Computed values

* clean (100)-oriented TiN surface, trimethylindium adsorbed on a full inhibitor layer of butanethiol (bound by BuSH → C4H9S* + ½ H2; 5.6 per nm²), less one molecule per cell,, surface cell area 1.78 nm²: transition-state theory on optB88-vdW//r2SCAN+rVV10 (remark: not checked against measurements; its electronic state is in doubt; the reference layer relaxed to a lower form; with estimated vibrations) log10 of the first-order rate constant for molecular desorption in s⁻¹ at 150 °C 10.9, log10 of the first-order rate constant for molecular desorption in s⁻¹ at 250 °C 11.9, log10 of the first-order rate constant for molecular desorption in s⁻¹ at 350 °C 12.6
* a-Al2O3 slab with 7.2 surface OH per nm², reaction WOCl4 → WOCl3* + Cl* at a full inhibitor layer of aniline (bound by aniline + OH* → C6H6N* + H2O; 4.5 per nm²), less one molecule per cell,, surface cell area 1.11 nm²: HSE06-D3(BJ)//r2SCAN+rVV10 (remark: not checked against measurements; from a constrained structure, not a true saddle; its electronic state is in doubt; one patch of a glass that a learned potential made; the slab has a lower form) surface reaction barrier starting from the adsorbed state 1.89 eV